First-principles data

According to r2SCAN+rVV10, the RbGd2CuSe4(011) surface in No. 63 (terminated by Cu over Se and Se, from the bulk band edges) has an electron affinity χ of 3.97 eV. According to r2SCAN, the orthorhombic lanthanum indate(110) surface in No. 62 (terminated by O (out of LaO) over a half-occupied layer of O, La (out of LaO) and O) has a Δz of surface O (positive away from the slab center) of -0.14 Å. According to HSE06, a Si-for-B substitution (SiB) in c-boron nitride has a metastable (+1/0) donor level above the valence band of 5.76 eV, a metastable (+1/0) donor level below the conduction band of 0.03 eV, a metastable (0/-1) acceptor level above the valence band of 5.70 eV and a metastable (0/-1) acceptor level below the conduction band of 0.09 eV. At the r2SCAN with HSE06 band edges level, a C-for-O substitution (CO) in anticotunnite lithium oxide (Δμ at the growth limit of lowest defect ΔHf) (remark: further charges may be stable) shows a formation energy E_f of the defect with charge -2 for a Fermi level at the top of the valence band of 12.33 eV.